First-principles data

Crystal & Case & Method & Remark & Result \\
\hline
interstitial H atom near the interface of Al₂O₃ with Al₀.₂₅Ga₀.₇₅N(0001) & 4.6 Å into the Al0.25Ga0.75N from interface 1, the Ga face, (0001), of Al0.25Ga0.75N against Al2O3, bonded to 1 N at charge +1, bonded to 1 Al + 2 Ga at charge -1 & DFT-HSE06 & one site in one model; a metastable level; the H stays a proton, with its electrons on the stack's own atoms; its depth differs with its charge; this method missed its lab check; includes rebonding & vertical charge transition level above the Al₀.₂₅Ga₀.₇₅N VBM (charge -1 → 0) 1.01 eV; E_relax after vertical transition (-1 → 0) 1.09 eV; mass-weighted distortion ΔQ (0/-1) 5.6 amu^½ Å \\
near-interface Si dangling bond backed by three N, Si₃N₄ on the polar faces of Al₀.₂₅Ga₀.₇₅N & depth 5.1 Å in a-Si₃N₄ from interface 2 with the N face (0001̄) of Al₀.₂₅Ga₀.₇₅N & DFT-HSE06 & one site in one model; the glass itself may hold the carrier; this method missed its lab check & vertical charge transition level above the Al₀.₂₅Ga₀.₇₅N VBM (charge 0 → -1) 4.24 eV; E_relax after vertical transition (0 → -1) 1.07 eV; vertical charge transition level above the Al₀.₂₅Ga₀.₇₅N VBM (charge -1 → 0) 2.08 eV; E_relax after vertical transition (-1 → 0) 1.09 eV; mass-weighted distortion ΔQ (0/-1) 1.8 amu^½ Å \\